Calculated properties

crystal; space group; case; method; result
TiTaNbC3; I4mm, No. 107; +1% uniaxial strain along [110], other dimensions held; r²SCAN; "average nearest-neighbor distance ⟨dNN⟩ 2.175 Å; smallest first-neighbour distance of carbon 2.160 Å; longest C–neighbour distance in the first coordination sphere 2.297 Å"
ordered Ga0.5Al0.5N; P3m1, No. 156; -; GW (G0W0@PBE); computed band gap 4.30 eV